Computed values

| formula | space group | functional | result |
|---|---|---|---|
| C$_{14}$H$_{22}$N$_{2}$NiO$_{4}$S$_{4}$ | P-1 | hybrid DFT (HSE06) | theoretical lowest direct bandgap 2.72 eV; theoretical band gap including spin-orbit coupling 2.66 eV |
| C$_{4}$Ca$_{3}$Ru | C2/m | DFT (r2SCAN) | main component V$_{zz}$ of the EFG tensor at Ru -25.9 ×10²¹ V/m²; EFG asymmetry parameter η at the Ru site 0.38; Ru quadrupolar coupling constant C$_{Q}$ (absolute value) 288 MHz; Ru NQR frequency ν$_{NQR}$ (highest line) 84.1 MHz |